Relaxed structures from a DFT study of Ca on Al's site at the threading mixed (a+c) dislocation in AlN (P63mc)

They can include metastable forms and reference structures, such as a clean host or a free molecule. Learned potentials proposed many of the starting structures, and made any amorphous part.

The defect in the dipole's cell (Al335CaN336, charge -1), relaxed in r2SCAN:
672
Lattice="18.421 -18.8895 1.8583 18.7425 18.8895 -2.6399 0 0 9.9566" pbc="T T T"
N 16.706 11.735 -1.47
N 22.888 11.659 -1.549
Al 27.482 7.263 -1.4
N 19.827 11.696 -1.428
N 15.294 14.492 -1.366
Al 25.932 9.866 -1.274
N 18.458 14.414 -1.251
N 21.547 14.377 -1.284
Al 24.44 7.209 -1.078
Al 13.499 9.938 -1.139
Al 26.086 4.577 -1.026
Al 15.115 7.2 -0.99
Al 22.874 9.874 -1.001
Al 24.454 12.527 -1.024
N 17.3 17.144 -0.972
N 20.38 17.095 -0.979
Al 18.265 7.211 -0.878
Al 21.373 7.201 -0.905
Al 16.656 9.916 -0.937
Al 19.787 9.893 -0.89
Al 15.136 12.648 -0.931
Al 27.927 2.02 -0.755
Al 16.843 4.513 -0.788
Al 19.968 4.517 -0.759
Al 23.048 4.518 -0.83
Al 18.295 12.597 -0.796
Al 21.4 12.57 -0.825
Al 24.87 1.852 -0.652
Al 31.498 1.035 -0.648
Al 34.497 0.982 -0.648
Al 18.694 1.819 -0.566
Al 21.786 1.819 -0.586
Al 16.942 15.328 -0.606
Al 20.055 15.282 -0.581
Al 29.556 -0.527 -0.463
N 32.111 4.856 -0.468
Al 23.599 -0.88 -0.359
Al 26.665 -0.811 -0.357
Al 18.891 18.007 -0.28
Al 25.467 -3.567 -0.082
Al 9.44 0.448 -0.063
Al 33.465 3.762 -0.147
N 30.385 -4.296 0.001
N 7.099 4.41 -0.009
Al 6.547 0.774 0.057
Al 3.489 0.864 0.06
Al 27.194 -6.249 0.209
Al 13.183 -3.677 0.233
Al 28.657 -3.454 0.155
Ca 30.609 3.389 0.175
N 28.872 4.733 0.268
N 8.839 7.095 0.315
Al 5.432 3.534 0.391
N 10.378 4.265 0.491
N 27.428 7.294 0.476
N 10.409 9.909 0.475
Al 30.357 -6.133 0.565
N 8.71 -4.66 0.625
Al 8.621 3.428 0.609
N 25.887 9.901 0.61
Al 11.766 -6.364 0.698
Al 7.196 6.204 0.709
N 11.968 7.11 0.666
N 7.164 -7.264 0.785
N 26.042 4.558 0.849
N 24.412 7.216 0.807
N 13.523 9.937 0.778
N 32.642 -1.608 0.917
Al 29.018 6.401 0.866
N 15.13 7.187 0.922
N 22.847 9.892 0.891
N 24.403 12.57 0.863
Al 10.251 -9.007 0.96
Al 10.266 -3.875 0.988
N 13.684 4.408 0.974
N 18.273 7.204 1.026
N 21.368 7.199 0.99
Al 27.467 9.032 1.036
N 16.665 9.917 0.97
N 19.779 9.902 1.009
N 15.156 12.658 0.977
Al 32.224 -3.418 1.113
N 28.011 1.969 1.13
N 16.862 4.492 1.12
N 19.981 4.503 1.141
N 23.049 4.504 1.062
Al 10.365 6.12 1.054
N 18.283 12.615 1.107
N 21.367 12.597 1.071
Al 8.738 -6.41 1.195
N 5.811 -4.57 1.162
N 24.902 1.815 1.246
Al 11.94 8.967 1.21
N 34.518 1.014 1.253
N 31.464 1.263 1.254
N 12.506 1.61 1.338
N 15.615 1.762 1.324
N 18.715 1.799 1.336
N 21.809 1.798 1.315
Al 25.991 6.349 1.301
N 20.008 15.316 1.32
N 16.903 15.35 1.299
N 29.567 -0.685 1.358
Al 27.668 3.785 1.371
Al 13.56 6.255 1.429
Al 24.409 8.987 1.369
Al 13.517 11.777 1.372
N 7.79 -1.966 1.5
N 20.536 -0.909 1.548
N 23.617 -0.905 1.539
N 26.68 -0.845 1.535
Al 15.078 9.018 1.469
Al 22.906 11.654 1.539
N 4.718 -1.835 1.603
N 11.328 -1.324 1.639
N 14.363 -0.992 1.641
N 17.451 -0.917 1.579
Al 34.25 -0.813 1.601
Al 12.166 3.437 1.551
Al 16.72 6.312 1.607
Al 19.846 6.309 1.643
Al 22.937 6.303 1.551
Al 18.224 9.009 1.588
Al 21.334 8.988 1.557
Al 16.692 11.719 1.599
N 18.848 18.047 1.618
N 22.331 -14.39 1.71
N 19.23 -14.339 1.715
Al 7.373 -3.747 1.724
Al 15.329 3.581 1.728
Al 24.629 3.627 1.654
N 33.348 3.752 1.734
Al 19.825 11.685 1.651
Al 15.258 14.444 1.694
N 16.231 -14.262 1.846
N 19.255 -3.611 1.765
N 22.354 -3.62 1.752
N 25.486 -3.599 1.826
Al 31.275 -0.548 1.804
N 9.414 0.482 1.799
Al 18.461 3.612 1.787
Al 21.561 3.609 1.766
Al 18.433 14.389 1.822
Al 21.532 14.355 1.798
Al 18.835 -17.985 1.937
N 20.936 -11.686 1.87
N 24.082 -11.74 1.937
N 22.553 -9.021 1.943
N 20.947 -6.316 1.885
N 24.071 -6.325 1.934
N 16.183 -3.628 1.868
N 6.556 0.816 1.947
Al 26.542 1.005 1.89
N 17.844 -11.635 1.953
N 19.436 -8.987 1.956
N 17.853 -6.298 1.961
Al 4.381 -3.644 1.978
Al 14.135 0.836 2.018
N 3.509 0.894 1.959
Al 17.21 0.898 2.002
Al 20.301 0.906 1.989
Al 23.403 0.916 1.956
Al 33.043 1.967 2.014
N 16.355 -8.953 2.115
N 25.696 -9.035 2.071
N 27.217 -6.279 2.119
N 13.157 -3.749 2.1
N 28.666 -3.522 2.057
Al 29.707 1.716 2.092
Al 17.275 17.116 2.102
Al 20.352 17.07 2.096
Al 20.739 -15.299 2.21
N 14.792 -11.542 2.206
N 14.783 -6.327 2.178
Al 19.031 -1.8 2.221
Al 22.116 -1.801 2.202
Al 25.21 -1.761 2.22
Al 28.3 -1.662 2.233
Al 11.173 0.523 2.185
Al 17.692 -15.262 2.283
Al 15.958 -1.82 2.29
Al 9.493 -1.502 2.34
Al 6.337 -1.02 2.28
Al 3.231 -0.926 2.332
N 5.451 3.57 2.298
Al 19.371 -12.58 2.439
Al 22.473 -12.619 2.426
N 13.267 -8.946 2.427
Al 20.825 -4.506 2.39
Al 23.945 -4.499 2.421
Al 12.908 -1.961 2.398
Al 20.983 -9.903 2.512
Al 19.41 -7.197 2.526
Al 22.511 -7.213 2.506
N 30.407 -6.15 2.487
Al 17.75 -4.5 2.458
N 8.634 3.433 2.499
N 30.297 3.562 2.485
Al 16.308 -12.523 2.6
N 11.722 -11.564 2.629
Al 17.899 -9.874 2.605
Al 24.106 -9.934 2.566
Al 25.649 -7.204 2.62
N 11.713 -6.323 2.577
Al 27.115 -4.432 2.581
N 7.223 6.222 2.619
Al 16.351 -7.188 2.686
Al 14.724 -4.543 2.652
Al 8.19 1.588 2.655
Al 5.105 1.74 2.657
Al 2.022 1.8 2.655
Al 31.819 4.542 2.682
Al 27.248 -9.951 2.765
N 10.199 -8.971 2.84
N 10.14 -3.645 2.759
N 28.946 6.342 2.759
Al 14.845 -9.824 2.856
Al 28.8 -7.127 2.881
N 27.42 8.993 2.918
Al 13.302 -12.452 2.986
Al 13.295 -7.192 2.998
N 32.165 -3.455 2.988
N 10.42 6.121 2.977
N 8.683 -6.348 3.073
Al 11.703 -4.54 3.095
Al 30.412 -4.307 3.08
Al 7.097 4.372 3.054
N 11.974 8.954 3.127
Al 11.784 -9.838 3.237
N 25.922 6.312 3.189
N 27.498 3.644 3.264
N 13.587 6.239 3.339
N 24.368 8.97 3.259
N 13.544 11.781 3.29
Al 10.261 -7.234 3.439
N 12.146 3.448 3.443
Al 29.076 4.582 3.443
N 22.889 6.28 3.446
Al 8.807 7.084 3.375
N 15.096 9.014 3.38
N 22.888 11.659 3.429
N 34.22 -0.771 3.497
N 24.544 3.583 3.545
N 16.714 6.298 3.512
N 19.819 6.292 3.543
Al 27.483 7.235 3.549
N 18.222 9.007 3.491
N 21.312 8.982 3.453
Al 10.381 9.907 3.537
N 16.708 11.734 3.507
N 7.275 -3.659 3.591
N 15.306 3.56 3.634
Al 10.423 4.294 3.576
N 19.827 11.696 3.551
N 15.3 14.487 3.609
Al 8.829 -4.617 3.743
N 31.292 -0.559 3.675
N 18.423 3.586 3.691
N 21.505 3.576 3.664
Al 11.95 7.122 3.726
Al 25.935 9.859 3.703
N 18.458 14.416 3.727
N 21.547 14.377 3.694
N 18.855 -17.953 3.84
N 26.437 0.934 3.799
Al 13.499 9.937 3.839
Al 7.213 -7.247 3.884
N 4.314 -3.598 3.869
N 14.107 0.801 3.914
N 17.172 0.865 3.901
N 20.251 0.871 3.89
N 23.337 0.873 3.858
N 29.54 1.293 3.893
N 33.019 2.034 3.907
Al 26.063 4.576 3.933
Al 24.438 7.209 3.899
Al 32.638 -1.672 3.987
Al 13.661 4.45 4.035
Al 15.115 7.2 3.988
Al 16.656 9.915 4.041
Al 22.874 9.873 3.977
Al 24.455 12.524 3.954
Al 15.139 12.645 4.045
N 17.297 17.148 4.007
N 20.38 17.095 3.999
N 20.744 -15.271 4.113
N 18.988 -1.835 4.12
N 22.074 -1.837 4.104
N 25.168 -1.812 4.123
N 28.248 -1.72 4.129
N 11.155 0.555 4.061
Al 23.041 4.518 4.147
Al 18.264 7.211 4.1
Al 21.372 7.201 4.073
Al 19.787 9.893 4.088
N 17.658 -15.232 4.182
N 15.915 -1.859 4.186
N 9.432 -1.386 4.244
N 6.279 -0.965 4.183
N 3.178 -0.88 4.233
Al 27.887 2.011 4.243
Al 16.842 4.513 4.19
Al 19.965 4.517 4.22
Al 18.295 12.597 4.182
Al 21.4 12.57 4.153
N 19.366 -12.562 4.337
N 22.483 -12.596 4.329
Al 5.824 -4.593 4.26
N 20.794 -4.53 4.29
N 23.926 -4.525 4.329
N 12.886 -2.017 4.278
Al 34.482 0.981 4.336
Al 24.861 1.845 4.317
N 20.977 -9.895 4.412
N 19.384 -7.207 4.423
N 22.502 -7.221 4.41
N 17.706 -4.53 4.353
Al 31.416 1.216 4.358
Al 12.507 1.675 4.409
Al 15.599 1.792 4.398
Al 18.693 1.818 4.412
Al 21.783 1.817 4.39
Al 16.942 15.329 4.372
Al 20.056 15.282 4.397
N 16.285 -12.518 4.492
N 17.875 -9.871 4.498
N 24.116 -9.929 4.473
N 25.659 -7.216 4.533
N 14.662 -4.579 4.537
N 27.112 -4.463 4.496
Al 29.571 -0.52 4.475
N 8.139 1.652 4.546
Al 17.365 -17.044 4.565
N 16.304 -7.21 4.576
Al 7.737 -2.041 4.599
Al 20.517 -0.891 4.625
Al 23.599 -0.882 4.618
Al 26.665 -0.813 4.616
N 1.979 1.842 4.554
N 5.065 1.787 4.556
N 31.818 4.674 4.607
N 27.275 -9.962 4.682
N 14.793 -9.857 4.744
Al 4.686 -1.868 4.681
Al 11.296 -1.209 4.736
Al 14.348 -0.952 4.718
Al 17.434 -0.894 4.656
Al 18.892 18.007 4.698
Al 19.231 -14.373 4.8
Al 22.339 -14.418 4.785
N 28.831 -7.147 4.8
Al 19.241 -3.597 4.844
Al 22.335 -3.602 4.826
Al 33.371 3.721 4.824
Al 16.169 -14.318 4.945
N 13.218 -12.524 4.874
Al 20.939 -11.701 4.947
N 13.238 -7.224 4.883
Al 25.462 -3.57 4.897
Al 9.44 0.449 4.915
Al 24.072 -11.751 5.006
Al 17.852 -11.665 5.037
Al 19.437 -8.992 5.036
Al 22.543 -9.02 5.016
Al 17.852 -6.295 5.046
Al 20.936 -6.306 4.963
Al 24.052 -6.31 5.006
N 11.619 -4.623 4.964
N 30.383 -4.303 4.975
Al 16.181 -3.606 4.954
Al 6.546 0.776 5.036
Al 3.486 0.866 5.039
N 7.095 4.411 4.969
N 11.732 -9.867 5.12
Al 25.675 -9.032 5.139
Al 28.646 -3.473 5.117
Al 16.363 -8.98 5.206
Al 27.191 -6.254 5.189
Al 13.182 -3.679 5.212
Al 14.793 -11.646 5.295
N 10.201 -7.269 5.319
Al 14.801 -6.318 5.273
N 28.948 4.653 5.314
N 8.838 7.095 5.293
Al 5.426 3.535 5.368
N 27.416 7.268 5.426
Al 13.303 -8.983 5.521
Al 30.357 -6.136 5.543
N 10.377 4.266 5.468
N 10.409 9.91 5.454
N 8.71 -4.662 5.604
Al 8.619 3.429 5.587
N 11.968 7.11 5.644
N 25.888 9.893 5.586
Al 11.765 -11.628 5.722
Al 11.765 -6.368 5.677
Al 30.523 3.91 5.727
Al 7.194 6.204 5.687
N 7.165 -7.269 5.764
N 26.042 4.562 5.813
Al 29 6.424 5.829
N 24.412 7.214 5.788
N 13.522 9.936 5.756
N 24.404 12.566 5.841
Al 10.254 -9.016 5.942
N 32.647 -1.619 5.894
N 15.129 7.187 5.901
N 16.666 9.915 5.948
N 22.847 9.891 5.869
Al 10.266 -3.877 5.968
N 13.683 4.408 5.952
N 23.047 4.506 6.04
Al 10.364 6.12 6.032
N 18.273 7.204 6.004
N 21.367 7.2 5.968
Al 27.465 9.015 6.007
N 19.779 9.902 5.987
N 21.368 12.596 6.049
N 15.159 12.651 5.954
N 5.811 -4.572 6.14
Al 32.229 -3.436 6.079
N 27.947 1.935 6.12
N 16.861 4.492 6.098
N 19.98 4.503 6.12
N 18.283 12.614 6.085
Al 8.739 -6.413 6.173
N 34.495 1.029 6.244
N 31.438 1.343 6.247
N 24.884 1.82 6.221
Al 11.939 8.967 6.189
N 29.554 -0.563 6.346
N 12.506 1.61 6.316
N 15.614 1.762 6.302
N 18.713 1.799 6.315
N 21.803 1.799 6.292
Al 25.986 6.348 6.288
Al 24.408 8.987 6.349
N 16.903 15.348 6.277
N 20.009 15.315 6.299
Al 27.608 3.731 6.362
Al 13.56 6.254 6.407
Al 15.078 9.017 6.447
Al 13.517 11.776 6.351
N 17.322 -17.001 6.464
N 7.791 -1.968 6.478
N 20.535 -0.909 6.526
N 23.615 -0.903 6.518
N 26.67 -0.843 6.508
Al 12.166 3.437 6.529
Al 22.933 6.304 6.529
Al 21.333 8.988 6.535
Al 22.906 11.653 6.517
N 4.718 -1.836 6.581
N 11.328 -1.325 6.618
N 14.362 -0.993 6.62
N 17.45 -0.918 6.557
Al 34.256 -0.804 6.585
Al 24.624 3.632 6.635
Al 16.719 6.311 6.585
Al 19.845 6.309 6.622
Al 18.224 9.008 6.566
Al 16.693 11.716 6.577
Al 19.825 11.684 6.63
N 18.848 18.045 6.596
N 22.321 -14.39 6.689
N 19.201 -14.339 6.695
Al 7.373 -3.749 6.702
N 19.254 -3.613 6.743
N 22.355 -3.621 6.731
Al 31.317 -0.559 6.734
Al 15.329 3.581 6.706
Al 21.559 3.609 6.744
N 33.389 3.794 6.704
Al 15.263 14.432 6.673
N 16.138 -14.27 6.83
N 20.93 -11.687 6.848
N 16.182 -3.631 6.847
N 25.487 -3.598 6.805
N 9.414 0.481 6.777
Al 18.46 3.612 6.766
Al 18.434 14.387 6.8
Al 21.533 14.354 6.777
Al 18.83 -17.981 6.919
N 24.08 -11.739 6.916
N 17.829 -11.644 6.93
N 19.431 -8.991 6.933
N 22.551 -9.022 6.921
N 17.848 -6.304 6.94
N 20.945 -6.318 6.863
N 24.071 -6.325 6.912
N 6.556 0.816 6.925
N 3.508 0.894 6.937
Al 23.391 0.917 6.936
Al 26.487 0.991 6.884
Al 29.587 1.331 6.903
Al 4.381 -3.645 6.955
N 28.675 -3.492 7.014
Al 14.134 0.835 6.997
Al 17.209 0.898 6.98
Al 20.297 0.906 6.968
Al 33.029 2.019 7.009
N 16.343 -8.972 7.094
N 25.697 -9.032 7.05
N 27.221 -6.269 7.099
N 13.156 -3.753 7.079
Al 17.276 17.113 7.083
Al 20.353 17.068 7.075
Al 20.723 -15.297 7.186
N 14.761 -11.596 7.176
N 14.781 -6.334 7.157
Al 19.03 -1.802 7.199
Al 22.115 -1.801 7.181
Al 25.206 -1.766 7.201
Al 28.293 -1.644 7.199
Al 11.173 0.522 7.164
Al 17.645 -15.255 7.251
Al 15.958 -1.822 7.268
Al 9.493 -1.501 7.318
Al 6.337 -1.021 7.258
Al 3.231 -0.927 7.31
N 5.452 3.57 7.275
Al 19.364 -12.581 7.417
Al 22.469 -12.619 7.403
N 13.261 -8.96 7.404
Al 17.749 -4.504 7.436
Al 20.825 -4.507 7.368
Al 23.946 -4.5 7.4
Al 12.907 -1.964 7.377
Al 20.981 -9.904 7.49
Al 24.105 -9.933 7.544
Al 19.408 -7.2 7.505
Al 22.511 -7.213 7.484
N 30.407 -6.148 7.466
N 8.634 3.432 7.477
N 30.425 3.804 7.518
Al 16.301 -12.533 7.585
N 11.699 -11.574 7.594
Al 17.896 -9.879 7.583
Al 25.651 -7.199 7.598
N 11.712 -6.33 7.556
Al 14.723 -4.547 7.631
Al 27.125 -4.418 7.558
Al 8.19 1.588 7.633
Al 5.105 1.74 7.635
Al 2.022 1.8 7.632
N 7.224 6.222 7.597
Al 27.247 -9.951 7.743
Al 16.347 -7.199 7.663
N 10.141 -3.649 7.738
Al 32.008 4.713 7.713
N 28.938 6.434 7.698
Al 14.834 -9.849 7.829
N 10.197 -8.981 7.822
Al 13.273 -12.469 7.931
Al 28.801 -7.125 7.861
N 27.413 9.005 7.891
Al 13.295 -7.202 7.976
N 32.175 -3.477 7.954
Al 7.098 4.372 8.031
N 10.42 6.121 7.955
N 8.683 -6.352 8.051
Al 11.703 -4.545 8.074
Al 30.424 -4.308 8.065
N 11.974 8.955 8.105
Al 11.783 -9.846 8.221
N 27.509 3.649 8.209
N 25.935 6.316 8.178
N 24.369 8.972 8.238
N 13.587 6.239 8.318
N 13.544 11.783 8.268
Al 10.259 -7.24 8.418
N 12.147 3.448 8.421
Al 29.012 4.718 8.399
N 22.892 6.281 8.423
Al 8.808 7.085 8.353
N 15.095 9.014 8.358
N 21.313 8.982 8.431
N 34.216 -0.776 8.477
N 24.558 3.59 8.525
N 16.715 6.298 8.49
N 19.82 6.292 8.522
N 18.221 9.008 8.469
Al 10.381 9.908 8.516
N 7.275 -3.661 8.568
N 31.275 -0.648 8.596
N 15.307 3.561 8.612
N 21.51 3.578 8.643
Al 10.424 4.294 8.554
Al 8.829 -4.62 8.721
N 18.425 3.587 8.669
Al 11.95 7.122 8.705
N 18.851 -17.953 8.819
N 4.315 -3.6 8.847
N 23.344 0.878 8.838
N 26.452 0.945 8.788
N 29.599 1.307 8.802
Al 7.214 -7.252 8.861
N 14.108 0.802 8.892
N 17.173 0.866 8.88
N 20.254 0.873 8.869
N 33.009 2.035 8.899
Al 32.646 -1.715 8.963
N 11.155 0.555 9.039
Al 13.661 4.451 9.014
N 20.749 -15.271 9.088
N 17.672 -15.227 9.146
N 18.989 -1.833 9.098
N 22.075 -1.834 9.081
N 25.166 -1.807 9.102
N 28.232 -1.705 9.078
Al 5.826 -4.596 9.238
N 15.917 -1.858 9.164
N 9.433 -1.387 9.222
N 6.28 -0.966 9.161
N 3.179 -0.882 9.211
N 19.371 -12.559 9.314
N 22.485 -12.596 9.306
N 17.709 -4.526 9.33
N 20.796 -4.528 9.268
N 23.929 -4.523 9.307
N 12.888 -2.016 9.255
N 20.981 -9.894 9.39
N 19.388 -7.204 9.401
N 22.504 -7.22 9.388
Al 12.507 1.675 9.387
Al 15.6 1.793 9.377
Al 17.364 -17.036 9.538
N 16.297 -12.499 9.473
N 17.883 -9.863 9.475
N 24.118 -9.928 9.451
N 25.661 -7.213 9.511
N 14.664 -4.575 9.514
N 27.123 -4.453 9.473
N 8.14 1.651 9.524
N 1.983 1.841 9.532
N 5.067 1.786 9.534
N 16.31 -7.199 9.551
Al 7.738 -2.043 9.577
Al 17.435 -0.893 9.634
Al 20.518 -0.889 9.603
N 27.276 -9.961 9.66
N 14.808 -9.827 9.711
Al 4.687 -1.87 9.659
Al 11.297 -1.209 9.714
Al 14.349 -0.95 9.696
Al 19.244 -14.371 9.776
Al 22.342 -14.418 9.762
N 13.245 -12.416 9.787
N 28.833 -7.146 9.779
Al 19.243 -3.594 9.821
Al 22.338 -3.6 9.804
Al 16.218 -14.301 9.922
Al 20.943 -11.699 9.926
N 13.241 -7.215 9.859
Al 20.939 -6.304 9.941
N 11.62 -4.62 9.942
Al 16.183 -3.603 9.931
Al 24.074 -11.751 9.984
Al 17.865 -11.654 10.019
Al 19.443 -8.988 10.015
Al 22.546 -9.018 9.995
Al 17.857 -6.289 10.023
Al 24.054 -6.308 9.985
N 11.738 -9.845 10.1
Al 25.677 -9.03 10.117
Al 16.374 -8.964 10.183
Al 14.805 -6.312 10.25
Al 14.817 -11.598 10.28
N 10.201 -7.261 10.297
Al 13.312 -8.97 10.5
Al 11.787 -11.601 10.708
N 17.332 -16.999 11.436
